VAlO3 (space group R-3, no. 148), (0001) surface plane, 9.1 Å thick layer | r2SCAN | electronic DOS in a window of about ±0.2 eV centered on the Fermi energy: 0.615 states/eV per atom | spin polarization P close to the Fermi level: 100 % | highest spin moment of any atom: 1.814 Bohr magnetons
ordered Sn0.75Ge0.25S2 (space group P2/m, no. 10) | r2SCAN+D3(BJ) (remark: doubtful) | harmonic mean of the directional hole effective masses: 1.329 m_0
HfSiC2 (space group P3m1, no. 156), (11-20) surface plane, 5.0 Å thick layer | PBE | surface energy per unit area: 1.8 J m-2
ordered Hf0.5Ti0.5SnO4 (space group P3m1, no. 156) | PBEsol | average volume per atom: 28 Å³/atom
Cd3SSe2 (space group Cmc21, no. 36), (110) surface plane, 12.7 Å thick layer | PBE | surface energy per unit area: 0.3 J m-2
In4Al2B2Sb3As5 (space group Amm2, no. 38) | r2SCAN | theoretical density: 5.281 g/cm3 | average nearest-neighbor distance: 2.381 Å | lattice parameter along the a axis: 8.152 Å | b: 8.218 Å | length of lattice vector c: 11.96 Å | ⟨dNN⟩ for Sb: 2.470 Å
ZrPCl (space group P3m1, no. 156), point defect O_Cl, (0001)-oriented, in-plane biaxial strain of +2.4%, 1 of 9 sites doped | HSE03 (remark: doubtful) | net spin magnetic moment per cell: 1 Bohr magnetons
SrTaNO2 (space group Pmc21, no. 26), (010) surface plane, 23.0 Å thick layer | PBEsol | VBM depth below vacuum: 5.6 eV